Relaxed structures from a DFT study of these cases:
- H2O adsorbed on a full inhibitor layer of butylamine (bound by BuNH2 → C4H10N* + ½ H2; 6.1 per nm²) on bare W(110)
- the reaction C4H10N* + H2O → BuNH2 + OH* at a full inhibitor layer of butylamine (bound by BuNH2 → C4H10N* + ½ H2; 6.1 per nm²) on bare W(110)

They can include metastable forms and reference structures, such as a clean host or a free molecule. Learned potentials proposed many of the starting structures, and made any amorphous part.

A slab (C36H92N9OW84), relaxed in r2SCAN+rVV10 with the first 42 atoms held:
222
Lattice="12.9382 0 0 -5.9863 11.47 0 0 0 30" pbc="T T F"
W 3.862 0.273 6
W 11.586 0.819 6
W 6.373 1.365 6
W 1.159 1.912 6
W 8.883 2.458 6
W 3.669 3.004 6
W -1.545 3.55 6
W 6.179 4.096 6
W 0.965 4.643 6
W 8.69 5.189 6
W 3.476 5.735 6
W -1.738 6.281 6
W 5.986 6.827 6
W 0.772 7.374 6
W 8.497 7.92 6
W 3.283 8.466 6
W -1.931 9.012 6
W 5.793 9.558 6
W 0.579 10.104 6
W -4.635 10.651 6
W 3.09 11.197 6
W 0 0 8.235
W 7.724 0.546 8.235
W 2.51 1.092 8.235
W 10.235 1.639 8.235
W 5.021 2.185 8.235
W -0.193 2.731 8.235
W 7.531 3.277 8.235
W 2.317 3.823 8.235
W 10.042 4.37 8.235
W 4.828 4.916 8.235
W -0.386 5.462 8.235
W 7.338 6.008 8.235
W 2.124 6.554 8.235
W -3.09 7.101 8.235
W 4.635 7.647 8.235
W -0.579 8.193 8.235
W 7.145 8.739 8.235
W 1.931 9.285 8.235
W -3.283 9.832 8.235
W 4.441 10.378 8.235
W -0.772 10.924 8.235
W 0.767 7.368 10.439
W 3.861 0.273 10.485
W 11.589 0.819 10.472
W 6.37 1.371 10.477
W 1.167 1.921 10.468
W 8.881 2.459 10.483
W 3.675 3.015 10.487
W -1.558 3.535 10.46
W 6.177 4.102 10.49
W 0.971 4.643 10.473
W 8.682 5.185 10.482
W 3.485 5.74 10.488
W -1.749 6.272 10.474
W 5.992 6.84 10.503
W 8.493 7.913 10.491
W 3.289 8.466 10.472
W -1.941 9.007 10.478
W 5.797 9.54 10.457
W 0.567 10.097 10.459
W -4.634 10.649 10.475
W 3.101 11.21 10.453
W -0.379 5.444 12.53
W 1.907 9.266 12.518
W 0.057 0.047 12.556
W 7.67 0.538 12.638
W 2.562 1.06 12.677
W 10.281 1.578 12.674
W 5.012 2.251 12.675
W -0.177 2.694 12.69
W 7.559 3.193 12.67
W 2.292 3.917 12.674
W 10.051 4.319 12.679
W 4.855 4.872 12.692
W 7.34 6.069 12.681
W 2.124 6.548 12.696
W -3.08 7.007 12.666
W 4.596 7.762 12.683
W -0.584 8.176 12.677
W 7.14 8.746 12.726
W -3.288 9.882 12.674
W 4.402 10.39 12.673
W -0.767 10.834 12.66
N 10.189 0.204 14.416
N 3.827 1.617 14.421
N 1.007 3.27 14.38
N 8.926 3.552 14.398
N 6.149 5.439 14.419
N 3.304 7.154 14.39
N -1.71 7.446 14.389
N -4.486 9.243 14.412
N 0.614 11.277 14.38
H 9.163 2.618 14.736
H -1.458 6.517 14.723
H 0.839 10.337 14.709
H 4.108 0.71 14.792
H 1.341 2.397 14.782
H 6.432 4.532 14.789
H 3.625 6.28 14.803
H -4.187 8.349 14.8
H 3.29 11.451 14.805
H 0.042 4.99 15.085
H 2.366 8.897 15.083
H 11.982 0.866 15.245
H 3.27 3.472 15.235
H 5.614 7.299 15.239
H -5.177 11.063 15.184
H 6.147 1.624 15.313
H 8.578 5.403 15.31
H -2.155 9.266 15.334
C 11.161 0.198 15.525
C 0.579 4.118 15.496
C 2.912 8.033 15.499
C -4.625 10.182 15.534
C 6.621 0.676 15.566
C 3.745 2.544 15.567
C 9.004 4.434 15.578
C 6.078 6.363 15.568
C -1.658 8.324 15.571
H 5.591 10.661 15.622
H 7.659 0.935 15.83
H 10.059 4.631 15.824
H -0.611 8.587 15.789
H -3.635 10.569 15.826
H 4.758 2.843 15.877
H 7.095 6.645 15.879
H -1.255 3.126 15.993
H 1.453 4.533 16.013
H 3.805 8.456 15.979
H 1.082 7.069 16.065
H 2.008 1.678 16.52
C -0.308 3.372 16.488
H 4.331 5.504 16.507
C 2.047 7.311 16.529
H 6.626 9.277 16.531
H -1.04 11.208 16.55
H 7.282 3.601 16.573
H -3.28 7.348 16.601
H 9.977 1.528 16.717
H 0.162 2.412 16.733
C 5.984 0.013 16.773
C 3.029 1.973 16.784
C 8.326 3.844 16.805
C 5.351 5.796 16.78
H 2.515 6.347 16.764
C -2.248 7.662 16.802
C 7.65 9.59 16.769
C 10.568 0.617 16.858
H -1.695 6.736 16.996
H 0.513 10.533 16.958
H 2.812 10.843 16.997
H 3.519 1.047 17.104
H 8.794 2.886 17.056
H 5.836 4.87 17.105
H 8.176 8.678 17.072
H 11.381 0.898 17.532
H -1.073 5.078 17.538
H 4.29 10.07 17.511
C 3.743 11.019 17.548
H 0.209 0.033 17.607
H 2.488 3.868 17.644
H 4.814 7.695 17.627
H 1.338 9.02 17.629
C -0.546 4.149 17.775
H 7.882 5.694 17.804
C 1.841 8.07 17.833
H -2.746 9.469 17.845
H 5.5 1.793 17.88
C 3.008 2.955 17.95
C 5.323 6.78 17.944
C -5.283 10.581 17.927
C 6.07 0.871 18.025
C 8.411 4.761 18.017
C -2.183 8.55 18.034
H -4.25 10.871 18.148
H 7.108 1.183 18.165
H 4.033 3.268 18.18
H 0.418 4.455 18.194
H 9.456 5.044 18.18
H 6.347 7.086 18.186
H -1.147 8.864 18.193
H 2.812 8.337 18.262
H 10.629 3.077 18.456
H 0.068 6.989 18.45
C -1.334 3.387 18.832
C 1.035 7.286 18.859
H 1.339 2.041 18.985
H 3.636 5.879 18.96
H 5.964 9.745 19.002
C 3.437 11.369 18.998
H 8.935 0.873 19.075
H -0.806 2.483 19.147
H 6.823 3.781 19.125
H 1.556 6.37 19.149
C 2.353 2.385 19.199
C 4.647 6.221 19.188
H -3.743 7.541 19.153
C 6.997 10.046 19.19
H -1.451 11.314 19.17
C 5.583 0.142 19.269
C 7.852 4.119 19.279
C -2.707 7.864 19.288
H 0.176 10.698 19.426
H -2.116 6.974 19.521
H 2.792 10.627 19.474
H 2.914 1.528 19.58
H 8.443 3.243 19.563
H 5.201 5.368 19.586
H 7.53 9.169 19.565
H 4.361 11.429 19.579
H -1.498 4.001 19.722
H 0.862 7.872 19.764
H 2.292 3.128 19.998
H 4.574 6.972 19.978
H 6.989 10.795 19.986
H 7.857 4.812 20.123
H 5.667 0.773 20.16
H -2.669 8.525 20.157
H 0.843 10.579 21.486
O 1.246 9.717 21.626
H 1.414 9.675 22.57

A slab (C36H92N9OW84), relaxed in r2SCAN+rVV10 with the first 42 atoms held:
222
Lattice="12.9382 0 0 -5.9863 11.47 0 0 0 30" pbc="T T F"
W 3.862 0.273 6
W 11.586 0.819 6
W 6.373 1.365 6
W 1.159 1.912 6
W 8.883 2.458 6
W 3.669 3.004 6
W -1.545 3.55 6
W 6.179 4.096 6
W 0.965 4.643 6
W 8.69 5.189 6
W 3.476 5.735 6
W -1.738 6.281 6
W 5.986 6.827 6
W 0.772 7.374 6
W 8.497 7.92 6
W 3.283 8.466 6
W -1.931 9.012 6
W 5.793 9.558 6
W 0.579 10.104 6
W -4.635 10.651 6
W 3.09 11.197 6
W 0 0 8.235
W 7.724 0.546 8.235
W 2.51 1.092 8.235
W 10.235 1.639 8.235
W 5.021 2.185 8.235
W -0.193 2.731 8.235
W 7.531 3.277 8.235
W 2.317 3.823 8.235
W 10.042 4.37 8.235
W 4.828 4.916 8.235
W -0.386 5.462 8.235
W 7.338 6.008 8.235
W 2.124 6.554 8.235
W -3.09 7.101 8.235
W 4.635 7.647 8.235
W -0.579 8.193 8.235
W 7.145 8.739 8.235
W 1.931 9.285 8.235
W -3.283 9.832 8.235
W 4.441 10.378 8.235
W -0.772 10.924 8.235
W 5.806 9.545 10.43
W 3.866 0.275 10.485
W 11.586 0.819 10.463
W 6.368 1.371 10.48
W 1.166 1.924 10.459
W 8.884 2.458 10.483
W 3.677 3.018 10.491
W -1.561 3.537 10.453
W 6.179 4.098 10.482
W 0.977 4.658 10.483
W 8.682 5.185 10.486
W 3.475 5.727 10.465
W -1.746 6.274 10.476
W 5.987 6.831 10.484
W 0.779 7.383 10.465
W 8.5 7.911 10.484
W 3.276 8.448 10.48
W -1.935 9.01 10.484
W 0.569 10.095 10.473
W -4.628 10.651 10.469
W 3.092 11.195 10.463
W -0.41 5.446 12.525
W 0.057 0.045 12.551
W 7.666 0.552 12.623
W 4.657 7.712 12.558
W 1.929 9.204 12.625
W 4.458 10.388 12.628
W 2.568 1.063 12.672
W 10.283 1.579 12.664
W 5.008 2.27 12.675
W -0.187 2.678 12.673
W 7.542 3.209 12.676
W 2.284 3.896 12.656
W 10.034 4.329 12.687
W 4.827 4.912 12.704
W 7.327 6.08 12.676
W -3.094 7.019 12.675
W -0.607 8.198 12.695
W 7.158 8.757 12.706
W -3.295 9.896 12.669
W -0.763 10.849 12.675
W 2.095 6.548 12.854
N 10.12 0.191 14.395
N 3.825 1.646 14.422
N 0.988 3.196 14.367
N 8.873 3.615 14.411
N 6.053 5.502 14.403
N -1.768 7.52 14.41
N -4.547 9.29 14.399
N 0.586 11.328 14.37
H 0.87 10.41 14.7
H 9.181 0.061 14.764
H 4.115 0.746 14.801
H 1.335 2.325 14.764
H 9.131 2.692 14.757
H 6.366 4.636 14.839
H -1.497 6.606 14.765
H -4.254 8.407 14.813
H 3.391 9.533 14.819
N 2.126 6.64 14.922
H 2.542 8.225 14.924
O 2.465 9.243 14.913
H -0.04 4.868 15.016
H 5.191 7.297 15.096
H -5.302 11.112 15.107
H 3.227 3.492 15.229
H 11.838 0.942 15.315
H 8.422 5.45 15.329
H 2.872 6.072 15.31
H -2.411 9.299 15.322
H 6.103 1.655 15.351
C 11.052 0.219 15.545
C 0.519 4.031 15.464
C 5.846 6.491 15.472
C -4.729 10.255 15.489
C 6.594 0.707 15.569
C 3.724 2.576 15.564
C 8.903 4.502 15.59
C -1.849 8.405 15.587
H 5.545 10.71 15.622
H 6.799 6.988 15.71
H 0.787 8.012 15.733
H 7.633 0.974 15.822
H 9.946 4.757 15.833
H -3.757 10.682 15.784
H 4.73 2.899 15.873
H -0.852 8.772 15.854
H -1.326 3.061 15.982
H 1.369 4.478 15.993
H 0.325 6.367 16.037
C 1.193 7.03 15.979
H 2 1.69 16.523
C -0.375 3.311 16.467
H 6.527 9.348 16.495
H 7.225 3.592 16.597
H 4.244 5.569 16.606
H -3.446 7.341 16.583
H -1.029 11.179 16.562
H 0.089 2.356 16.747
C 7.547 9.674 16.728
C 5.991 0.006 16.777
H 9.739 1.415 16.752
C 3.021 1.991 16.781
C 8.265 3.865 16.814
C 5.275 5.909 16.758
C -2.432 7.701 16.801
C 10.397 0.548 16.877
H 0.55 10.537 16.946
H 8.77 2.916 17.027
H 5.839 5.012 17.034
H -1.841 6.798 16.993
H 8.08 8.769 17.037
H 2.71 10.676 16.987
H 3.523 1.066 17.088
C 1.85 7.084 17.349
H 2.747 7.71 17.294
H 4.231 9.955 17.441
H -1.157 5.046 17.462
C 3.639 10.874 17.529
H 0.053 0.103 17.568
H 11.177 0.872 17.571
H 2.188 6.077 17.626
H 2.468 3.871 17.661
C -0.614 4.133 17.729
H 4.748 7.791 17.659
H 5.486 1.784 17.869
H 7.778 5.662 17.893
C 5.343 6.906 17.909
H -3.038 9.457 17.887
C -5.391 10.674 17.877
C 6.061 0.867 18.029
C 2.995 2.959 17.958
H 6.372 7.268 18.005
C -2.418 8.571 18.05
H 0.349 4.465 18.135
C 8.349 4.742 18.054
H -4.364 11.009 18.063
H 7.096 1.193 18.172
H 4.018 3.276 18.194
H 9.387 5.059 18.197
H 0.7 8.673 18.192
H -1.406 8.948 18.208
H 10.58 3.058 18.442
H -0.034 7.093 18.376
C 0.921 7.625 18.423
C -1.387 3.391 18.811
H 1.32 2.042 18.982
H 5.937 9.755 19.006
C 3.342 11.148 18.998
H 8.806 0.629 19.127
H -0.844 2.503 19.146
C 2.34 2.369 19.199
H 6.829 3.675 19.178
H 3.865 5.941 19.172
C 4.885 6.324 19.238
H 9.035 7.45 19.171
C 6.955 10.118 19.164
H -1.454 11.293 19.158
C 5.567 0.155 19.279
C 7.855 4.029 19.305
C -2.885 7.83 19.295
H 2.719 10.367 19.439
H 8.474 3.155 19.523
H 5.529 5.496 19.538
H -2.242 6.968 19.499
H 7.548 9.277 19.532
H 0.185 10.738 19.488
H 2.893 1.499 19.558
H 4.266 11.209 19.577
H -1.56 4.024 19.684
C 1.484 7.521 19.833
H 2.449 8.027 19.912
H 2.292 3.094 20.014
H 4.91 7.072 20.033
H 6.925 10.874 19.952
H 1.638 6.477 20.116
H 5.611 0.804 20.157
H 7.882 4.682 20.181
H -2.871 8.473 20.177
H 0.808 7.968 20.566

A slab (C36H90N9W84), relaxed in r2SCAN+rVV10 with the first 42 atoms held:
219
Lattice="12.9382 0 0 -5.9863 11.47 0 0 0 30" pbc="T T F"
W 3.862 0.273 6
W 11.586 0.819 6
W 6.373 1.365 6
W 1.159 1.912 6
W 8.883 2.458 6
W 3.669 3.004 6
W -1.545 3.55 6
W 6.179 4.096 6
W 0.965 4.643 6
W 8.69 5.189 6
W 3.476 5.735 6
W -1.738 6.281 6
W 5.986 6.827 6
W 0.772 7.374 6
W 8.497 7.92 6
W 3.283 8.466 6
W -1.931 9.012 6
W 5.793 9.558 6
W 0.579 10.104 6
W -4.635 10.651 6
W 3.09 11.197 6
W 0 0 8.235
W 7.724 0.546 8.235
W 2.51 1.092 8.235
W 10.235 1.639 8.235
W 5.021 2.185 8.235
W -0.193 2.731 8.235
W 7.531 3.277 8.235
W 2.317 3.823 8.235
W 10.042 4.37 8.235
W 4.828 4.916 8.235
W -0.386 5.462 8.235
W 7.338 6.008 8.235
W 2.124 6.554 8.235
W -3.09 7.101 8.235
W 4.635 7.647 8.235
W -0.579 8.193 8.235
W 7.145 8.739 8.235
W 1.931 9.285 8.235
W -3.283 9.832 8.235
W 4.441 10.378 8.235
W -0.772 10.924 8.235
W 0.768 7.372 10.44
W 5.798 9.547 10.449
W 3.864 0.275 10.486
W 11.588 0.818 10.473
W 6.371 1.37 10.477
W 1.167 1.926 10.466
W 8.882 2.458 10.485
W 3.676 3.015 10.487
W -1.558 3.535 10.46
W 6.18 4.101 10.484
W 0.976 4.654 10.477
W 8.682 5.184 10.486
W 3.48 5.732 10.465
W -1.749 6.273 10.478
W 5.99 6.836 10.497
W 8.497 7.913 10.489
W 3.282 8.453 10.473
W -1.938 9.009 10.478
W 0.57 10.097 10.463
W -4.633 10.65 10.476
W 3.1 11.206 10.457
W -0.396 5.447 12.523
W 1.922 9.244 12.537
W 0.057 0.049 12.557
W 7.678 0.538 12.637
W 4.646 7.737 12.593
W 2.564 1.063 12.677
W 10.283 1.582 12.675
W 5.014 2.258 12.674
W -0.179 2.694 12.689
W 7.546 3.2 12.673
W 2.297 3.918 12.654
W 10.04 4.323 12.689
W 4.841 4.893 12.69
W 7.328 6.076 12.682
W -3.089 7.013 12.669
W -0.59 8.186 12.674
W 7.157 8.757 12.724
W -3.287 9.888 12.675
W 4.409 10.384 12.681
W -0.757 10.833 12.666
W 2.127 6.575 12.812
N 10.19 0.22 14.414
N 3.829 1.622 14.42
N 1 3.296 14.371
N 8.877 3.595 14.408
N 6.059 5.481 14.406
N -1.71 7.446 14.39
N -4.488 9.257 14.414
N 0.627 11.278 14.38
H -1.465 6.513 14.718
H 0.872 10.343 14.704
H 4.11 0.715 14.791
H 1.343 2.433 14.786
H 9.13 2.67 14.757
H 6.37 4.608 14.831
N 2.51 6.816 14.76
H -4.193 8.363 14.803
H 3.29 11.456 14.794
H 0.033 5.027 15.049
H 3.161 6.127 15.12
H 5.233 7.286 15.123
H 3.256 3.47 15.235
H -5.169 11.085 15.17
H 11.96 0.915 15.27
H 6.132 1.612 15.328
H 8.447 5.439 15.311
H -2.163 9.258 15.343
H 1.454 8.481 15.382
C 11.15 0.228 15.534
C 0.563 4.156 15.472
C 5.845 6.448 15.495
C -4.629 10.201 15.53
C 6.622 0.669 15.573
C 3.735 2.544 15.568
C 8.909 4.486 15.584
C -1.688 8.306 15.586
H 5.599 10.699 15.628
H 7.656 0.943 15.835
H 9.953 4.724 15.839
H 6.804 6.908 15.782
C 2.19 7.776 15.794
H -0.648 8.551 15.846
H -3.638 10.579 15.829
H 4.744 2.846 15.886
H -1.288 3.196 15.981
H 1.433 4.578 15.989
H 3.081 8.376 16.045
H 1.995 1.662 16.5
C -0.332 3.426 16.469
H 4.216 5.448 16.521
H 6.603 9.321 16.516
H -1.022 11.164 16.547
H 7.206 3.604 16.575
H -3.37 7.368 16.557
H 9.934 1.531 16.725
H 0.124 2.456 16.708
C 5.211 5.849 16.745
C 3.012 1.961 16.775
C 8.243 3.877 16.808
H 0.63 6.735 16.841
C -2.333 7.641 16.788
C 7.627 9.623 16.761
C 0.008 11.46 16.778
C 10.53 0.623 16.862
H -1.821 6.69 16.978
H 0.544 10.522 16.968
H 2.772 10.845 16.968
H 3.506 1.036 17.092
H 8.737 2.931 17.06
H 5.799 4.986 17.075
C 1.634 7.12 17.056
H 8.14 8.707 17.076
H 2.246 6.242 17.298
H -1.046 5.146 17.538
H 4.244 10.061 17.482
C 3.699 11.011 17.527
H 0.208 0.079 17.578
H 11.331 0.9 17.553
H 2.458 3.849 17.636
H 4.51 7.707 17.562
H 5.48 1.778 17.849
C -0.551 4.197 17.765
H 7.745 5.716 17.807
C 2.973 2.935 17.947
C 5.132 6.863 17.88
H -2.762 9.455 17.852
C -5.304 10.621 17.912
C 6.046 0.859 18.025
C 8.303 4.797 18.018
C -2.262 8.5 18.041
H 1.019 8.937 18.028
H 6.13 7.282 18.054
H -4.269 10.896 18.145
H 7.079 1.179 18.189
H 3.995 3.246 18.196
H 0.419 4.468 18.195
H 9.34 5.112 18.174
H -1.216 8.75 18.243
C 1.587 8.033 18.272
H 10.588 3.166 18.408
H 2.6 8.373 18.511
C -1.372 3.446 18.803
H 1.282 2.028 18.951
H 3.612 5.826 19.029
H 5.919 9.811 18.965
C 3.384 11.355 18.978
H 8.917 0.876 19.057
H -0.873 2.526 19.117
H 6.753 3.774 19.142
H -3.924 7.578 19.088
H -1.495 11.293 19.126
C 2.296 2.36 19.183
C 4.595 6.278 19.178
C 6.95 10.108 19.171
C 5.523 0.156 19.268
C 7.775 4.138 19.284
H -0.044 7.007 19.266
C -2.874 7.827 19.262
H 2.698 10.638 19.432
H -2.356 6.893 19.496
C 0.967 7.357 19.487
H 0.134 10.739 19.497
H 2.844 1.496 19.565
H 8.39 3.277 19.559
H 5.258 5.499 19.559
H 7.468 9.233 19.569
H 4.299 11.375 19.575
H -1.534 4.055 19.697
H 1.553 6.487 19.795
H 2.232 3.097 19.986
H 4.497 7.042 19.953
H 6.932 10.868 19.956
H 5.547 0.81 20.142
H 7.772 4.829 20.13
H -2.821 8.468 20.145
H 0.907 8.035 20.342

A slab (C32H81N8OW84), relaxed in r2SCAN+rVV10 with the first 42 atoms held:
206
Lattice="12.9382 0 0 -5.9863 11.47 0 0 0 30" pbc="T T F"
W 3.862 0.273 6
W 11.586 0.819 6
W 6.373 1.365 6
W 1.159 1.912 6
W 8.883 2.458 6
W 3.669 3.004 6
W -1.545 3.55 6
W 6.179 4.096 6
W 0.965 4.643 6
W 8.69 5.189 6
W 3.476 5.735 6
W -1.738 6.281 6
W 5.986 6.827 6
W 0.772 7.374 6
W 8.497 7.92 6
W 3.283 8.466 6
W -1.931 9.012 6
W 5.793 9.558 6
W 0.579 10.104 6
W -4.635 10.651 6
W 3.09 11.197 6
W 0 0 8.235
W 7.724 0.546 8.235
W 2.51 1.092 8.235
W 10.235 1.639 8.235
W 5.021 2.185 8.235
W -0.193 2.731 8.235
W 7.531 3.277 8.235
W 2.317 3.823 8.235
W 10.042 4.37 8.235
W 4.828 4.916 8.235
W -0.386 5.462 8.235
W 7.338 6.008 8.235
W 2.124 6.554 8.235
W -3.09 7.101 8.235
W 4.635 7.647 8.235
W -0.579 8.193 8.235
W 7.145 8.739 8.235
W 1.931 9.285 8.235
W -3.283 9.832 8.235
W 4.441 10.378 8.235
W -0.772 10.924 8.235
W 5.799 9.556 10.448
W 3.864 0.272 10.483
W 11.589 0.822 10.474
W 6.369 1.368 10.485
W 1.169 1.924 10.472
W 8.876 2.458 10.489
W 3.672 3.013 10.492
W -1.565 3.531 10.457
W 6.174 4.099 10.482
W 0.963 4.635 10.466
W 8.676 5.181 10.484
W 3.477 5.726 10.464
W -1.752 6.275 10.477
W 5.991 6.837 10.487
W 0.772 7.371 10.461
W 8.495 7.917 10.484
W 3.294 8.475 10.464
W -1.934 9.006 10.483
W 0.571 10.089 10.476
W -4.631 10.651 10.474
W 3.098 11.21 10.461
W -0.437 5.394 12.527
W 0.066 0.049 12.56
W 2.073 6.543 12.627
W 4.67 7.734 12.576
W 2 9.281 12.566
W 7.673 0.523 12.653
W 2.569 1.049 12.677
W 10.273 1.584 12.67
W 5.007 2.27 12.684
W -0.191 2.701 12.703
W 7.52 3.204 12.686
W 2.269 3.937 12.674
W 10.015 4.32 12.701
W 4.806 4.913 12.696
W 7.314 6.078 12.674
W -3.086 7.015 12.659
W -0.593 8.132 12.746
W 7.187 8.773 12.72
W -3.271 9.881 12.676
W 4.426 10.385 12.7
W -0.76 10.833 12.659
O 1.256 8.024 14.136
N 10.222 0.256 14.429
N 3.824 1.605 14.424
N 1.008 3.333 14.385
N 8.821 3.624 14.43
N 5.953 5.62 14.379
N -1.752 7.365 14.414
N -4.478 9.237 14.423
N 0.604 11.198 14.379
H -1.535 6.41 14.703
H 5.255 7.58 14.738
H 0.866 10.269 14.7
H 9.317 0.006 14.821
H 4.108 0.693 14.778
H 1.332 2.471 14.817
H 9.088 2.708 14.787
H -4.187 8.335 14.797
H 6.22 4.796 14.912
H 0.204 5.159 15.028
H 1.499 8.066 15.07
H 11.982 1.041 15.223
H -5.132 11.067 15.193
H 3.253 3.436 15.276
H 8.354 5.48 15.281
C 5.509 6.657 15.312
H 6.06 1.492 15.374
H -2.123 9.166 15.412
C 11.176 0.374 15.547
C 0.665 4.259 15.47
H 3.55 5.855 15.509
C 6.592 0.566 15.59
C 3.717 2.498 15.591
C 8.726 4.503 15.608
C -1.717 8.177 15.636
C -4.633 10.159 15.554
H 5.635 10.863 15.735
H 7.618 0.879 15.836
H 4.723 2.783 15.937
H 6.35 6.992 15.939
H -0.669 8.344 15.936
H -3.643 10.495 15.9
H 1.582 4.619 15.96
H 9.734 4.687 16.011
H -1.257 3.517 16.051
H 3.591 8.3 16.122
C 4.312 6.288 16.172
H 6.867 3.665 16.336
H 6.533 9.316 16.45
H 1.95 1.611 16.472
C -0.266 3.646 16.505
H 9.963 1.781 16.643
H -3.494 7.375 16.559
H -1.003 10.989 16.565
H 0.087 2.636 16.75
C 7.858 3.938 16.726
C 7.557 9.572 16.744
C 10.559 0.881 16.84
C 2.971 1.881 16.768
C -2.436 7.522 16.803
C 0.021 11.312 16.792
H 4.584 5.513 16.903
H 1.675 6.851 16.934
C 3.745 7.515 16.877
H 3.447 0.934 17.049
H -2.037 6.513 16.951
H 0.59 10.385 16.97
H 8.291 2.997 17.093
H 8.025 8.63 17.051
H 2.793 11.134 17.088
H 11.37 1.209 17.498
H -0.578 5.505 17.548
H 7.24 5.832 17.537
H 0.124 -0.001 17.628
C 2.44 7.242 17.615
H 4.488 7.917 17.577
H 4.278 10.361 17.582
C 3.744 11.317 17.598
H 2.516 3.771 17.68
C -0.355 4.46 17.791
H 5.482 1.624 17.86
C 7.717 4.91 17.891
H -2.708 9.322 17.937
C -5.384 10.531 17.928
C 6.037 0.701 18.047
C 2.938 2.806 17.978
H 2.044 8.146 18.085
C -2.281 8.324 18.086
H 7.067 1.011 18.24
H 8.715 5.203 18.233
H -4.349 10.796 18.173
H 3.964 3.02 18.296
H 10.552 3.895 18.308
H 0.625 4.479 18.277
H -1.213 8.481 18.278
H 2.575 6.491 18.398
H 5.91 4.072 18.744
C -1.393 3.92 18.764
H 1.122 2.017 18.865
C 9.482 0.271 19.04
H 5.828 9.713 18.963
H 9.044 1.272 19.088
H -1.151 2.898 19.067
C 6.924 4.336 19.055
H 8.95 7.479 19.122
H -1.55 11.166 19.111
C 2.154 2.236 19.152
C 6.87 9.97 19.166
C -2.925 7.658 19.294
C -0.512 11.468 19.273
H 7.394 3.428 19.441
H 2.599 1.303 19.505
H -2.461 6.69 19.496
H 7.371 9.063 19.511
H 0.057 10.563 19.502
H 10.423 0.305 19.594
H 2.823 11.056 19.561
H -1.452 4.525 19.671
H 6.845 5.049 19.879
H 2.126 2.932 19.993
H 6.881 10.688 19.99
H 5.502 0.643 20.154
H -2.828 8.272 20.192
